First-principles data

monoclinic NaGdHg30Se8S24 (space group Cm, No. 8) | r2SCAN+rVV10 | density ρ: 7.47 g cm⁻³ | signed distance to the hull of all other phases (positive above): 67 meV per atom | cohesive energy (E_coh): 2.22 eV atom⁻¹
hexagonal Hf4In3C2 (space group P6_3/mmc, No. 194) | DFT (r2SCAN) | density ρ: 10.74 g cm⁻³ | signed distance to the hull of all other phases (positive above): 18 meV per atom | cohesive energy (E_coh): 6.03 eV atom⁻¹ | DOS at the Fermi level: 0.29 per eV per atom